DFT-PBEsol predicts that a neutral Ga vacancy defect in CaAu6Ga2 (#162) (27-atom cell) has a N(E) within ~0.4 eV of E_F of 0.372 states/eV per atom.
DFT-PBEsol gives a neutral In vacancy defect (next to 4 Ag and 4 In) in Sr3Ag8In3 (#12) (28-atom cell) a N(E) within ~0.4 eV of E_F of 0.443 states/eV per atom.
DFT-r2SCAN gives a Ni atom occupying a Ge lattice site in Mg3CuAl3Ge2 (#157) (1 in 6) a N(E) within ~0.4 eV of E_F of 0.245 states/eV per atom.
optB88-vdW predicts that a N atom occupying a C lattice site (site 1 of 2) in Zr5C4O (#12) (1 in 12) has a N(E) within ~0.4 eV of E_F of 0.302 states/eV per atom.
DFT-PBEsol predicts that CoPt8 (#139) has a N(E) within ~0.4 eV of E_F of 1.303 states/eV per atom, a spin polarisation in the vicinity of the Fermi level of -25.65 % and a maximum local spin moment of 2.067 μ_B.
r2SCAN+SOC predicts that BaPt4In6 (#121) has a N(E) within ~0.4 eV of E_F of 0.337 states/eV per atom.
DFT-PBEsol predicts that Mo substituting for Ti (next to 12 Nb and 2 Ti) in Ti3Nb13 (Amm2) (1 in 6) has a N(E) within ~0.4 eV of E_F of 1.431 states/eV per atom.
DFT-r2SCAN gives molybdenum mononitride (MoN) (#159) a N(E) within ~0.4 eV of E_F of 0.364 states/eV per atom.
DFT-r2SCAN gives Y3Cu4Si3Ge (#44) a N(E) within ~0.4 eV of E_F of 0.217 states/eV per atom and a mixing enthalpy with respect to Immm Y3Cu4Si4 and Immm Y3Cu4Ge4 of -3.028 meV per atom.
MS-PBEl gives a Cu atom occupying a Co lattice site in Ti2Co2NiSi4 (#164) (25% Cu) (remark: doubtful: the average over energy may be far from the value at the Fermi level itself, and can even change the other way) a N(E) within ~0.4 eV of E_F of 0.404 states/eV per atom.
DFT-r2SCAN predicts that a neutral Sc vacancy defect in ScZnVO4 (#74) (28-atom cell) has a N(E) within ~0.4 eV of E_F of 0.184 states/eV per atom, a spin polarisation in the vicinity of the Fermi level of 99.99 % and a total magnetic moment per cell of 5 μ_B.
WC gives a neutral Pd vacancy defect (next to 8 Pd and 4 Pt) in RhPtPd6 (#123) (32-atom cell) a N(E) within ~0.4 eV of E_F of 1.694 states/eV per atom.
DFT-r2SCAN gives a neutral Al vacancy defect (site 1 of 4) in ordered Sr0.75Ca0.25Al2 (#156) (36-atom cell) a N(E) within ~0.4 eV of E_F of 0.454 states/eV per atom.
r2SCAN+SOC predicts that the neutral S self-interstitial in Zr4SnS8 (#166) (26-atom cell) has a N(E) within ~0.4 eV of E_F of 0.386 states/eV per atom.
MS-PBEl predicts that a Mo atom occupying a Nb lattice site (site 3 of 3) in Nb5V (#12) (1 in 20) has a N(E) within ~0.4 eV of E_F of 1.367 states/eV per atom.
SCAN gives a Sn atom occupying a Bi lattice site in CuAu-type LiBi (1 in 16) a N(E) within ~0.4 eV of E_F of 0.327 states/eV per atom.
DFT-r2SCAN gives a neutral Mg interstitial in Mg3Si2 (P4/mbm) (40-atom cell) a N(E) within ~0.4 eV of E_F of 0.284 states/eV per atom.
r2SCAN+SOC predicts that Ti13Nb3 (#38) has a N(E) within ~0.4 eV of E_F of 1.305 states/eV per atom.
N12 gives MgCdPt3Si (#160) (remark: doubtful: the average over energy may be far from the value at the Fermi level itself, and can even change the other way) a N(E) within ~0.4 eV of E_F of 0.266 states/eV per atom.
BLYP predicts that neutral antisite Ru on the Hf sublattice in HfRuNiSi2 (#119) (25-atom cell) has a N(E) within ~0.4 eV of E_F of 0.520 states/eV per atom.
HSE12s predicts that YRu6P4 (P-6m2) has a N(E) within ~0.4 eV of E_F of 0.315 states/eV per atom.
HSEsol gives a Mn atom occupying a Ge lattice site in beta-molybdenum digermanide (#139) (25% Mn) a N(E) within ~0.4 eV of E_F of 0.403 states/eV per atom, a spin polarisation in the vicinity of the Fermi level of 52.79 %, a total magnetic moment per cell of 3.208 μ_B and a maximum local spin moment of 4.075 μ_B.
mBEEF predicts that YFe2AsP (#42) has a N(E) within ~0.4 eV of E_F of 0.411 states/eV per atom.
DFT-PBEsol gives an Ag atom occupying a Zn lattice site in Y6RhZn (#12) (1 in 4) a N(E) within ~0.4 eV of E_F of 1.222 states/eV per atom.
r2SCAN-L predicts that Ti6CuAl (#187) has a N(E) within ~0.4 eV of E_F of 1.296 states/eV per atom.
DFT-PBEsol gives MnPt5Ni6 (#65) a N(E) within ~0.4 eV of E_F of 1.486 states/eV per atom, a spin polarisation in the vicinity of the Fermi level of -12.13 %, a G_H of 91.01 GPa, an E_VRH of 238.2 GPa, a maximum local spin moment of 3.284 μ_B and a ν (Hill average) of 0.309.
BEEF-vdW predicts that a Cr atom occupying a Mo lattice site in ScMoNi6 (#25) (1 in 4) has a N(E) within ~0.4 eV of E_F of 0.907 states/eV per atom, a spin polarisation in the vicinity of the Fermi level of 6.17 %, a total magnetic moment per cell of 2.548 μ_B and a maximum local spin moment of 2.120 μ_B.
rMS-RPBEl predicts that Mg2La (#194) has a N(E) within ~0.4 eV of E_F of 1.043 states/eV per atom.
HISS predicts that a Pd atom occupying a Cu lattice site in Y2ScNiCu2Al3 (#38) (1 in 8) has a N(E) within ~0.4 eV of E_F of 0.514 states/eV per atom.
DFT-r2SCAN gives a neutral Al vacancy defect in RuAl12 (#204) (26-atom cell) a N(E) within ~0.4 eV of E_F of 0.276 states/eV per atom.
DFT-r2SCAN predicts that Sc7TiMo2Al6 (#5) (remark: doubtful: the average over energy may be far from the value at the Fermi level itself, and can even change the other way) has a N(E) within ~0.4 eV of E_F of 0.446 states/eV per atom.
r2SCAN+D3(BJ) predicts that TaSn4S7Se3 (#156) has a N(E) within ~0.4 eV of E_F of 0.172 states/eV per atom.